| Formula | Space group | Case | Theory | Remark | Result |
|---|---|---|---|---|---|
| Rb2In2PbSn | P4mm | +5.4% shear strain between [001] and [110] | HSE06 hybrid DFT | doubtful | density of states within about 0.2 eV of the Fermi level 0.162 states/eV per atom |
| SrCaSbI | R3m | - | DFT (PBEsol) | - | bulk modulus 26 GPa |